- non-crystalline In-Ga oxide of metal composition In:Ga = 2:1, In atom (bonded to 6 O at 2.09 to 2.65 Å), quenched, defect-free, sample ID 3: LAK on r²SCAN geometries (remark: such values missed their lab check, which had only other elements; a learned potential made the glass) indium-115 quadrupolar coupling C_Q -182 MHz
- a-In–Ga–Zn–O with cation ratio In:Ga:Zn = 3:2:1, In atom (with a share of the trapped electrons; neighbours O at 2.16, 2.19, 2.26 and 2.38 Å; nearest metal In at 3.12 Å; 3.23 Å from the defect) at interstitial H (charge -1; as a hydroxyl; nearest metals Ga at 2.5 Å, In at 2.6 Å, Zn at 2.6 Å, Zn at 3.0 Å and In at 3.1 Å): HSE06 on r²SCAN geometries (remark: such values missed their lab check, which had only other elements; a learned potential made the glass; it may ionize in a larger cell; metals trap two of the electrons, and in HSE06 such forms are almost never as stable as charge +1; includes a lasting rearrangement of the glass) indium-115 quadrupolar coupling C_Q 234 MHz, quadrupole asymmetry parameter η 0.62
- non-crystalline In-Ga oxide of metal composition In:Ga = 1:1, In atom (bonded to 6 O at 2.05 to 2.43 Å), quenched, defect-free, sample ID 5: r²SCAN with semicore states (remark: such values missed their lab check, which had only other elements; a learned potential made the glass) indium-115 quadrupolar coupling C_Q -297 MHz
- non-crystalline In-Zn oxide of metal composition In:Zn = 1:1, In atom (bonded to 4 O and 1 H; to 5 O without the defect; 1.99 Å from the defect) at an O vacancy holding one H (charge +1; as H on metal; the missing O was bonded to 2 In and 2 Zn; nearest metals Zn at 1.9 Å, In at 2.1 Å, In at 2.2 Å, Zn at 2.3 Å and Zn at 3.0 Å): HSE06 on r²SCAN geometries (remark: such values missed their lab check, which had only other elements; a learned potential made the glass) indium-115 quadrupolar coupling C_Q -164 MHz
- non-crystalline In-Ga oxide of metal composition In:Ga = 1:2, In atom (bonded to 5 O at 2.01 to 2.56 Å), quenched, defect-free, sample ID 5: r²SCAN with semicore states (remark: such values missed their lab check, which had only other elements; a learned potential made the glass) indium-115 quadrupolar coupling C_Q 428 MHz
- non-crystalline In-Ga oxide of metal composition In:Ga = 3:1, In atom (bonded to 5 O at 2.07 to 2.26 Å) (the lower in coupling of 2 such), quenched, defect-free, sample ID 8: r²SCAN with semicore states (remark: such values missed their lab check, which had only other elements; a learned potential made the glass) indium-115 quadrupolar coupling C_Q -219 MHz
- a-In–Ga–Zn–O with cation ratio In:Ga:Zn = 1:4:1, In atom (bonded to 6 O at 2.02 to 2.44 Å), quenched, defect-free, sample ID 4: LAK on r²SCAN geometries (remark: such values missed their lab check, which had only other elements; a learned potential made the glass) indium-115 quadrupolar coupling C_Q -283 MHz
- a-In–Ga–Zn–O with cation ratio In:Ga:Zn = 3:1:1, In atom (bonded to 5 O at 2.06 to 2.33 Å), quenched, defect-free, sample ID 5: LAK on r²SCAN geometries (remark: such values missed their lab check, which had only other elements; a learned potential made the glass) indium-115 quadrupolar coupling C_Q -195 MHz
- a-In–Ga–Zn–O with cation ratio In:Ga:Zn = 2:3:1, In atom (bonded to 6 O; 3.93 Å from the defect) at an O vacancy holding one H (charge -1; as H on metal; the missing O was bonded to 2 In, 1 Ga and 1 Zn; nearest metals In at 1.7 Å, Zn at 2.2 Å, Ga at 2.3 Å, In at 3.1 Å and Ga at 3.4 Å): LAK on r²SCAN geometries (remark: such values missed their lab check, which had only other elements; a learned potential made the glass; it may ionize in a larger cell; metals trap two of the electrons, and in HSE06 such forms are almost never as stable as charge +1) indium-115 quadrupolar coupling C_Q 167 MHz
- a-In₂O₃, In atom (bonded to 6 O at 2.12 to 2.37 Å), quenched, defect-free, sample ID 6: LAK on r²SCAN geometries (remark: such values missed their lab check, which had only other elements; a learned potential made the glass; the sign means little, as η is near 1) indium-115 quadrupolar coupling C_Q -109 MHz
- amorphous In-Zn oxide (In:Zn = 5:1), In atom (bonded to 5 O; 3.45 Å from the defect) at an O vacancy holding two H (charge 0; as two H on metals; the missing O was bonded to 3 In; nearest metals In at 1.8 Å, In at 2.2 Å, In at 2.3 Å, In at 3.1 Å and In at 3.3 Å): r²SCAN (remark: such values missed their lab check, which had only other elements; a learned potential made the glass; includes a lasting rearrangement of the glass) indium-115 quadrupolar coupling C_Q -129 MHz, quadrupole asymmetry parameter η 0.56
- non-crystalline In-Zn oxide of metal composition In:Zn = 1:3, In atom (bonded to 6 O at 2.10 to 2.51 Å), quenched, defect-free, sample ID 6: r²SCAN with semicore states (remark: such values missed their lab check, which had only other elements; a learned potential made the glass) indium-115 quadrupolar coupling C_Q 247 MHz
- a-In–Ga–Zn–O with cation ratio In:Ga:Zn = 4:1:1, In atom (bonded to 6 O; 3.28 Å from the defect) at interstitial H (charge +1; as a hydroxyl; nearest metals In at 2.5 Å, In at 2.5 Å, In at 2.8 Å, In at 3.0 Å and In at 3.3 Å): r²SCAN (remark: such values missed their lab check, which had only other elements; a learned potential made the glass) indium-115 quadrupolar coupling C_Q -241 MHz, quadrupole asymmetry parameter η 0.86
- a-In–Ga–Zn–O with cation ratio In:Ga:Zn = 2:1:3, In atom (bonded to 4 O and 1 H; to 4 O without the defect; 1.96 Å from the defect) at interstitial H (charge -1; as H on metal; nearest metals In at 1.9 Å, In at 2.0 Å, In at 3.0 Å, Zn at 3.5 Å and Zn at 3.6 Å): LAK on r²SCAN geometries (remark: such values missed their lab check, which had only other elements; a learned potential made the glass; usually not the lowest form at this charge; includes a lasting rearrangement of the glass) indium-115 quadrupolar coupling C_Q -174 MHz
- a-In–Ga–Zn–O with cation ratio In:Ga:Zn = 10:1:1, In atom (bonded to 5 O; to 7 O without the defect; 2.84 Å from the defect) at interstitial H (charge -1; as H on metal; nearest metals In at 1.9 Å, In at 2.1 Å, Ga at 2.3 Å, Ga at 2.6 Å and In at 2.8 Å): HSE06 on r²SCAN geometries (remark: such values missed their lab check, which had only other elements; a learned potential made the glass; usually not the lowest form at this charge) indium-115 quadrupolar coupling C_Q 225 MHz
- non-crystalline In-Zn oxide of metal composition In:Zn = 2:1, In atom (bonded to 6 O; 3.68 Å from the defect) at an O vacancy (charge 0; the missing O was bonded to 3 In; nearest metals In at 1.6 Å, In at 2.0 Å, In at 2.4 Å, Zn at 3.1 Å and In at 3.5 Å): r²SCAN (remark: such values missed their lab check, which had only other elements; a learned potential made the glass) indium-115 quadrupolar coupling C_Q -93 MHz, quadrupole asymmetry parameter η 0.41
- a-In–Ga–Zn–O with cation ratio In:Ga:Zn = 1:3:6, In atom (bonded to 6 O; 3.56 Å from the defect) at interstitial H (charge -1; as a hydroxyl; nearest metals Zn at 2.6 Å, Zn at 2.6 Å, Zn at 2.6 Å, Ga at 2.6 Å and Zn at 2.8 Å): LAK on r²SCAN geometries (remark: such values missed their lab check, which had only other elements; a learned potential made the glass; it may ionize in a larger cell; metals trap two of the electrons, and in HSE06 such forms are almost never as stable as charge +1; includes a lasting rearrangement of the glass) indium-115 quadrupolar coupling C_Q -258 MHz
- a-In–Ga–Zn–O with cation ratio In:Ga:Zn = 2:1:2, In atom (bonded to 6 O; 3.95 Å from the defect) at two interstitial H from a split H2 (charge 0; as one H on metal and a hydroxyl; the metals nearest to either H are Zn at 1.6 Å, In at 2.7 Å, In at 2.8 Å, Zn at 2.8 Å and In at 3.1 Å): r²SCAN (remark: such values missed their lab check, which had only other elements; a learned potential made the glass) indium-115 quadrupolar coupling C_Q 169 MHz, quadrupole asymmetry parameter η 0.73
- a-In–Ga–Zn–O with cation ratio In:Ga:Zn = 2:1:1, In atom (with a share of the trapped electrons; neighbours O at 2.19, 2.23, 2.25 and 2.26 Å; nearest metal Ga at 2.61 Å; 1.61 Å from the defect) at an O vacancy (charge 0; the missing O was bonded to 1 In and 2 Ga; nearest metals In at 1.6 Å, Ga at 1.7 Å, Ga at 2.2 Å, Zn at 3.4 Å and Zn at 3.5 Å): HSE06 on r²SCAN geometries (remark: such values missed their lab check, which had only other elements; a learned potential made the glass) indium-115 quadrupolar coupling C_Q 256 MHz, quadrupole asymmetry parameter η 0.76
- non-crystalline In-Ga oxide of metal composition In:Ga = 1:5, In atom (bonded to 5 O at 2.04 to 2.23 Å), quenched, defect-free, sample ID 5: LAK on r²SCAN geometries (remark: such values missed their lab check, which had only other elements; a learned potential made the glass) indium-115 quadrupolar coupling C_Q 310 MHz
- non-crystalline In-Zn oxide of metal composition In:Zn = 1:2, In atom (bonded to 5 O at 2.07 to 2.22 Å), quenched, defect-free, sample ID 6: r²SCAN with semicore states (remark: such values missed their lab check, which had only other elements; a learned potential made the glass) indium-115 quadrupolar coupling C_Q 418 MHz
- non-crystalline InGaZnO₄ formed by cooling at 3 kelvin per picosecond, In atom (bonded to 6 O; 3.77 Å from the defect) at an O vacancy with one H 4.4 Å away (charge +1; as H on metal; the missing O was bonded to 2 Ga and 1 Zn; the metals nearest to the vacant site are Ga at 1.8 Å, Ga at 2.0 Å, Zn at 2.7 Å, Zn at 2.9 Å and Zn at 3.2 Å): HSE06 on r²SCAN geometries (remark: such values missed their lab check, which had only other elements; a learned potential made the glass) indium-115 quadrupolar coupling C_Q -210 MHz
- amorphous In-Ga-Zn oxide (In:Ga:Zn = 5:1:6), In atom (bonded to 4 O; to 5 O without the defect; 2.37 Å from the defect) at an O vacancy (charge 0; the missing O was bonded to 2 In and 1 Ga; nearest metals In at 1.6 Å, Ga at 1.7 Å, In at 2.4 Å, Zn at 3.3 Å and In at 3.6 Å): HSE06 on r²SCAN geometries (remark: such values missed their lab check, which had only other elements; a learned potential made the glass; it may ionize in a larger cell) indium-115 quadrupolar coupling C_Q -239 MHz